DFT results

With a learned potential, on a structure that the potential relaxed and DFT didn't, we obtain for Ca2C [Fm-3m] a volume by a learned potential, on a structure that it relaxed and DFT didn't of 20.61 Å³ per atom, a formation energy by a learned potential, on a structure that it relaxed and DFT didn't of 0.261 eV per atom and an energy above rivals by a learned potential, on a structure that it relaxed and DFT didn't of 393 meV per atom.
With a learned potential, on a structure that the potential relaxed and DFT didn't, we obtain for KIn4GeSb3 [P-43m] a volume by a learned potential, on a structure that it relaxed and DFT didn't of 31.65 Å³ per atom, a formation energy by a learned potential, on a structure that it relaxed and DFT didn't of -0.121 eV per atom and an energy above rivals by a learned potential, on a structure that it relaxed and DFT didn't of 112 meV per atom.
With a learned potential, on a structure that the potential relaxed and DFT didn't, we obtain for YIrPdZn [P6_3mc] a volume by a learned potential, on a structure that it relaxed and DFT didn't of 17.96 Å³ per atom, a formation energy by a learned potential, on a structure that it relaxed and DFT didn't of -0.640 eV per atom and an energy above rivals by a learned potential, on a structure that it relaxed and DFT didn't of 142 meV per atom.
Calculations on CaHf2O5 [P2_1/c] with a learned potential, on a structure that the potential relaxed and DFT didn't yield a volume by a learned potential, on a structure that it relaxed and DFT didn't of 10.98 Å³ per atom, a formation energy by a learned potential, on a structure that it relaxed and DFT didn't of -3.759 eV per atom and an energy above rivals by a learned potential, on a structure that it relaxed and DFT didn't of 47 meV per atom.
With a learned potential, on a structure that the potential relaxed and DFT didn't, we obtain for Cd4TlBiAs4 [P2/m] a volume by a learned potential, on a structure that it relaxed and DFT didn't of 24.86 Å³ per atom, a formation energy by a learned potential, on a structure that it relaxed and DFT didn't of -0.049 eV per atom and an energy above rivals by a learned potential, on a structure that it relaxed and DFT didn't of 54 meV per atom.
With a learned potential, on a structure that the potential relaxed and DFT didn't, we obtain for Ta2OsSi [P4_2/n] a volume by a learned potential, on a structure that it relaxed and DFT didn't of 15.84 Å³ per atom, a formation energy by a learned potential, on a structure that it relaxed and DFT didn't of -0.433 eV per atom and an energy above rivals by a learned potential, on a structure that it relaxed and DFT didn't of 108 meV per atom.
With a learned potential, on a structure that the potential relaxed and DFT didn't, we obtain for RbBC7 [P-6m2] a volume by a learned potential, on a structure that it relaxed and DFT didn't of 13.61 Å³ per atom, a formation energy by a learned potential, on a structure that it relaxed and DFT didn't of -0.038 eV per atom and an energy above rivals by a learned potential, on a structure that it relaxed and DFT didn't of 80 meV per atom.
With a learned potential, on a structure that the potential relaxed and DFT didn't, we obtain for Y5AgGa4 [P4/m] a volume by a learned potential, on a structure that it relaxed and DFT didn't of 23.50 Å³ per atom, a formation energy by a learned potential, on a structure that it relaxed and DFT didn't of -0.587 eV per atom and an energy above rivals by a learned potential, on a structure that it relaxed and DFT didn't of 56 meV per atom.